Task: estimate the r2SCAN+rVV10 result for Sn(100) on ScPO4(100) (zircon structure) (remark: this method failed a lab check: a work of adhesion's change between two substrates).
Answer: interface separation energy 0.44 J/m², effective work of adhesion min(W_sep, 2γ_metal) 0.44 J/m² and Young's contact angle 105 °

Task: estimate the r2SCAN+rVV10 result for a film of CoSn2 (100) on Sb (0001).
Answer: work of separation per unit area 0.56 J/m², shortest interfacial contact distance 2.93 Å and ΔΦ (CoSn2 relative to Sb) 0.11 eV

Task: estimate the r2SCAN+rVV10 result for a film of MoB (001) on cubic C (100) (remark: this method failed a lab check: work of separation).
Answer: work of separation per unit area 3.47 J/m²

Task: estimate the r2SCAN+rVV10 result for a film of CaMg2N2 (10-11) on tetragonal GeO2 (100).
Answer: work of separation per unit area 0.76 J/m², shortest interfacial contact distance 2.10 Å and dipole-induced potential shift at the interface -1.94 eV

Task: estimate the r2SCAN+rVV10 result for Cmcm ZrGe2(010) on I4/mmm SnF4(001) (remark: this method failed a lab check: work of separation).
Answer: work of separation per unit area 2.24 J/m²

Task: estimate the r2SCAN+rVV10 result for Tl(0001) on TaN(11−20) (ε-TaN structure).
Answer: interface separation energy 1.02 J/m², effective work of adhesion min(W_sep, 2γ_metal) 0.94 J/m², Young's contact angle 0 ° and interlayer distance at the interface 2.55 Å

Q: What does r2SCAN+rVV10 give for 2L-AgBiP2S6 (remark: this method failed a lab check: work of separation)?
A: The separation energy per unit area is 0.306 J/m².

Task: estimate the r2SCAN+rVV10 result for a film of Nb (110) on Ga2AsP (100) [zincblende (110)] (remark: this method failed a lab check: work of separation).
Answer: work of separation per unit area 2.72 J/m²

Q: What does r2SCAN+rVV10 give for a film of YNiBi (100) on SnF3 (100)?
A: The work of separation per unit area is 1.00 J/m², the shortest interfacial contact distance is 2.27 Å and the dipole-induced potential shift at the interface is -0.89 eV.

Task: estimate the r2SCAN+rVV10 result for a film of Si (110) on K2SiF6 (110).
Answer: work of separation per unit area 0.22 J/m², shortest interfacial contact distance 1.95 Å and dipole-induced potential shift at the interface 1.75 eV

Task: estimate the r2SCAN+rVV10 result for a film of TiGe2 (111) on TlBiS2 (10-14) (remark: this method failed a lab check: work of separation).
Answer: work of separation per unit area 0.68 J/m²

Q: What does r2SCAN+rVV10 give for a film of Ba3MgNb2O9 (11-20) on GaAs (110)?
A: The work of separation per unit area is 0.95 J/m², the shortest interfacial contact distance is 1.95 Å and the dipole-induced potential shift at the interface is -1.55 eV.